First-principles data

Formula  Space group  Case  Theory  Remark  Result
ordered RuCl1.5Br1.5  Amm2  substitutional platinum on the ruthenium site (Pt_Ru), 1-in-8 replacement  DFT (r2SCAN)  doubtful  density of states within about 0.4 eV of the Fermi level 0.517 states/eV per atom
TiCl4 (titanium tetrachloride)  P2/c  -  hybrid DFT (HSE06)  -  theoretical band gap 3.67 eV
ordered Hf0.4Zr0.2Ti0.4N  R-3m  substitutional carbon on the nitrogen site (C_N) (next to 6 Hf), 20% C substitution  DFT-PBEsol  -  lattice constant a 3.138 Å; lattice constant c 38.07 Å; mean distance from the doped site to its 6 nearest neighbours 2.245 Å; change in volume per atom 1.639 %
Pt2Al3  P-3m1  (10-10)-oriented surface, 3.6 Å thin film  DFT (LDA)  -  density of states within about 0.2 eV of the Fermi level 0.605 states/eV per atom
ordered Sr0.5Ca0.5TiO3  I-42m  (100)-oriented surface, 8.1 Å thin film  DFT-PBEsol  -  electron affinity 3.71 eV
PdCo3Si8  Cmmm  -  DFT (LDA)  -  lattice constant a 7.568 Å; lattice constant b 10.88 Å; lattice constant c 3.761 Å
MnFe2Co  P4mm  (110)-oriented surface, 6.0 Å thin film  DFT (r2SCAN)  doubtful: it includes the strain energy of another functional's geometry  surface energy 2.26 J/m2
TlGaTeS  R3m  -  DFT (LDA)  -  density of states at the Fermi level 0.247 states/eV per atom
FePtNi2  Imma  (110)-oriented surface, 6.3 Å thin film  DFT-PBEsol  -  surface energy 2.11 J/m2
Sc2GaN3  P-3m1  (10-10)-oriented surface, 8.1 Å thin film  rev-vdW-DF2  doubtful: it includes the strain energy of another functional's geometry  surface energy 2.99 J/m2
GaAl4As5  Imm2  (100) surface, 6.1 Å film  RPBE  -  theoretical smallest direct gap 0.652 eV
Bi2VSbO8  P-1  -  SevenNet-0 (machine-learned potential)  doubtful: the cell and its end members may not have kept one structure  energy of mixing from BiSbO4 and BiVO4 in the C2/c structure -0.974 meV/atom